Calculated properties

With r²SCAN+rVV10, we obtain for one NO molecule in amorphous Si4O5N2 (at one cell's bottleneck, in a ring of 8 Si, 3 N and 5 O atoms, centred 1.97 Å from the nearest atom of the undisturbed glass, closest contact O to O 2.41 Å, at the transition state) (remark: a learned potential made the glass; the search can miss sites where the gas takes an electron or reacts) a highest harmonic vibrational wavenumber of the guest in the rigid glass of 1980 cm-1, a harmonic vibrational frequency of the guest's 2nd highest mode with the glass atoms frozen of 300 cm-1, a harmonic wavenumber ν̃ of the 3rd highest guest mode in a rigid glass matrix of 230 cm-1, a 4th highest harmonic vibrational wavenumber of the guest in the rigid glass of 180 cm-1 and a 5th highest harmonic vibrational wavenumber of the guest in the rigid glass of 110 cm-1.